* K2ZnCr2O8·2H2O in C2/c: r2SCAN meta-GGA atomic volume 12.1 Å3/atom
* La₄Pd₂Sn₅ in C2/m: r2SCAN meta-GGA interband part of Im ε(ω) at a photon energy of 3 eV 12, interband part of Im ε(ω) at a photon energy of 5 eV 8.0
* PbCe₄S₈ in C2/m: r2SCAN+rVV10 abs(m_spin) on Ce (SOC) 0.54 μB
* YRh4CuGa2 in P4/mmm: r2SCAN meta-GGA compression modulus 177 GPa
* V₂Se₃ in C2/m: r2SCAN+rVV10 C46 2.2 GPa
* LaPd2Ga3 in P6/mmm: r2SCAN meta-GGA interband part of Im ε(ω) at a photon energy of 3 eV 8.6, interband part of Im ε(ω) at a photon energy of 5 eV 10
* V₈Mo₃ in C2/m: r2SCAN meta-GGA atomic volume 13.8 Å3/atom
* In₂SeS₂ in I4₁md: GW (G₀W₀@r2SCAN) calculated E_g^dir 3.21 eV, quasiparticle renormalization factor Z at the VBM 0.76, quasi-particle pole strength at the conduction band bottom 0.80, calculated energy gap including spin-orbit interaction 3.16 eV, calculated E_g^dir (with SOC) 3.16 eV
* In in Fddd: r2SCAN meta-GGA Re ε_r at 633 nm wavelength -40, Im(ε) at 633 nm 19
* C₅H₈N₄O in P2₁/c: r2SCAN+rVV10 E(VB) − E(VB−1) 0.00 eV
* K₃TlMn₂Br₉ in P-3m1: HSE06 hybrid DFT size of the largest magnetic moment inside any manganese atomic sphere 4.43 μB, size of the largest magnetic moment inside any thallium atomic sphere 0.21 μB
* CsB₅O₆(OH)₄·2H₂O in C2/c: r2SCAN+rVV10 shifted to the HSE06 gap refractive index along the a axis at 589 nm 1.47, b-axis refractive index at 589 nm 1.50, n(589 nm, E ⊥ ab) 1.53
* ordered Mg₁.₅Zn₁.₅Pd in Cmcm: r2SCAN meta-GGA interband part of Im ε(ω) at a photon energy of 3 eV 9.1, interband part of Im ε(ω) at a photon energy of 5 eV 3.5
* CsRbTeSe₃ in C2/m: r2SCAN+rVV10 Te 5p electron count per atom (filled states) 3.4, Se 4p electron count per atom (filled states) 4.8, centroid of the occupied Se 4p PDOS (E_VBM = 0) -1.18 eV
* YPdGe₂ in Cmcm: r2SCAN meta-GGA distance between the nearest palladium and germanium atoms 2.41 angstrom, distance between the nearest yttrium and germanium atoms 3.15 angstrom
* Li₂SrGeO₂S₂ in C2: r2SCAN meta-GGA heat of formation -1.90 eV atom⁻¹
* SrPrCuTe3 in Cmcm: r2SCAN+rVV10 density of states effective mass for electrons 0.69 m0, effective density of states for electrons at T = 300 K 1.4e+19 cm⁻³, energy distance from the lowest conduction band to the next 0.23 eV, hole effective mass 0.59 m0, valence band DOS mass 0.73 m0, VB effective density of states at 300 K 1.6e+19 cm⁻³
* Y₃ScC₂Te₂ in P3m1: r2SCAN meta-GGA Re ε_r at 633 nm wavelength 11, Im(ε) at 633 nm 9.4
* Y₃ReO₇ in C222₁: r2SCAN meta-GGA mean combined spin moment of each Re atom and the polarization it induces 1.86 μB
* Ni3GaB in P63/mmc: r2SCAN meta-GGA abs. cross section per particle volume (small sphere in water, 400–700 nm) 20 μm²/μm³, abs. cross section per particle volume (small sphere in water, 700–1350 nm) 6.2 μm²/μm³
* YNiZn in Pmma: r2SCAN meta-GGA Y 4d electron count per atom (filled states) 2.4, E_F-referenced center of mass of the occupied Y 4d partial DOS -2.24 eV, Ni 3d electron count per atom (filled states) 9.0, E_F-referenced center of mass of the occupied Ni 3d partial DOS -1.90 eV, Zn 3d electron count per atom (filled states) 9.9, E_F-referenced center of mass of the occupied Zn 3d partial DOS -7.24 eV
* Na₂Tl₃GaBr₆ in C2/m: r2SCAN+rVV10 shifted to the HSE06 gap calculated blueshift of the absorption onset from the bandgap 0.10 eV, lowest photon energy with direct absorption coefficient α_dir ≥ 10 μm⁻¹ 3.73 eV, direct optical absorption coefficient α at λ = 589 nm 0.00 per μm, theoretical maximum power conversion efficiency of a 0.5 μm thick solar cell from direct absorption 7.6 %
* ErZnIn in P6₃/mmc: r2SCAN meta-GGA (ρλ)_max (worst transport axis) 18.5 ×10⁻¹⁶ Ω m²
* KLi2Sc3S6 in C2/m: r2SCAN meta-GGA calculated E_g^dir 2.15 eV
* La₂RhCu in Amm2: r2SCAN meta-GGA abs. cross section per particle volume (small sphere in water, 400–700 nm) 16 μm²/μm³, abs. cross section per particle volume (small sphere in water, 700–1350 nm) 6.1 μm²/μm³
* LuSn₂ in Cmcm: r2SCAN meta-GGA width of the hyperbolic region 0.00 eV, mean ε2 over 800–2500 nm (interband only, no Drude term) 41
* Mg₂Ru₂As in P4/mbm: r2SCAN meta-GGA magnesium electric field gradient (V_zz) 2.44 ×10²¹ V/m², EFG asymmetry parameter η at the Mg site 0.28, magnitude of the Mg quadrupole coupling constant 11.8 MHz, highest zero-field quadrupole resonance frequency of the Mg nuclei 3.47 MHz, ruthenium electric field gradient (V_zz) -1.77 ×10²¹ V/m², EFG asymmetry parameter η at the Ru site 0.41
* V₆W₅Al in Immm: r2SCAN meta-GGA (ρλ)_max (worst transport axis) 12.9 ×10⁻¹⁶ Ω m²
* La₆C₂NS₃ in C2/m: r2SCAN meta-GGA orbital-resolved DOS at E_F for La 5d (eV⁻¹ per La atom) 0.31, orbital-resolved DOS at E_F for La 4f (eV⁻¹ per La atom) 0.032, orbital-resolved DOS at E_F for C 2p (eV⁻¹ per C atom) 0.069, orbital-resolved DOS at E_F for N 2p (eV⁻¹ per N atom) 0.027, orbital-resolved DOS at E_F for S 3p (eV⁻¹ per S atom) 0.033
* Sr₂MgBiSb in Cmc2₁: r2SCAN+rVV10 compression modulus 34 GPa
* NaCaF3 in Pnma: r2SCAN meta-GGA E_hull 70 meV per atom, cohesive energy 4.82 eV atom⁻¹, calculated density 2.80 g cm⁻³
* Ba₃Zr₂S₇ in Cmmm: r2SCAN+rVV10 electron effective mass m* 0.30 m0